Simulation summary

Within DFT-r2SCAN, Si3Ge (P-4m2) at a substitutional Bi doping level of 1.5×10²¹/cm³ (4.17% of Si positions) (ordered alloy, periodic array of neutral dopants, site beside 2 Si and 2 Ge, at the undoped r2SCAN lattice, site symmetry mm2, no spin-orbit coupling) (remark: not checked against measurements; another form is close in energy, and other methods may prefer it; the sampled k-points may miss some valleys) is found to have a penetration of the Fermi level into the conduction band of the impurity-free host with as many electrons in a uniform positive background of 0.534 eV.
4H-SiC (space group P6₃mc) in which As replaces 2.78% of the Si atoms (1.3×10²¹ cm⁻³) (periodic array of neutral dopants, site beside 4 C (quasi-cubic), at the undoped r2SCAN lattice, site symmetry 3m, no spin-orbit coupling) was studied in TASK on r²SCAN geometries (remark: not checked against measurements; another form is close in energy, and other methods may prefer it), where its penetration of the Fermi level into the conduction band of the impurity-free host with as many electrons in a uniform positive background equals 0.433 eV.